tetragonal perovskite BaTiO3, Mn-on-Ba substitution
functional: DFT (r2SCAN)
remark: the perfect host is probably unstable at 0 K
Bader charge on Mn for defect charge state q = +2: 1.82 e
Bader charge on Mn for defect charge state q = +1: 1.71 e

(10-14) MnCl2 surface, top Mn atom (originally bonded to 5 Cl) carrying 2 I (the surface has 2 Cl fewer), 1.58 nm² cell
functional: r2SCAN+rVV10
net Bader charge on the Mn atom: 1.30 e
Q_Bader(ligands, total): -1.11 e
outward relaxation of the Mn atom: 0.12 angstrom
minimum Mn-surface bond length: 2.43 angstrom
number of remaining Mn–surface bonds: 3

zircon-type ZrSiO4, Mn-on-Si substitution
functional: DFT (r2SCAN)
Bader charge on Mn for defect charge state q = +2: 2.05 e
Bader charge on Mn for defect charge state q = +1: 2.01 e
Bader charge on Mn for defect charge state q = 0: 1.90 e
Bader charge on Mn for defect charge state q = -1: 1.74 e
Bader charge on Mn for defect charge state q = -2: 1.48 e